First-principles data

MnNpO₄ in Cmmm, orthorhombic | r²SCAN+U | net spin moment 1.00 μ_B/atom